Simulation summary

According to PBEsol+SOC, Ni3SbI3 in Pm (on the lattice of Zn3SbI3) has a computed bandgap energy of 0.00 eV.